The F interstitial adjacent to a substitutional Zn impurity (Fᵢ–Zn_Si) in Si (charge +1, spin 1, about Cs symmetry, nucleus: Si with 4 Si at 2.34 to 2.36 Å, 6.81 Å from the atom with the most spin, mean of 2 alike) was studied in r2SCAN on HSE06 geometries (remark: the ground state is unsure; not fully relaxed; sensitive to the k-mesh; the isotropic part lacks core polarization), where its Si-29 contact hyperfine constant equals -7.44 MHz and its b(²⁹Si) (A∥ = a + 2b) equals -2.51 MHz.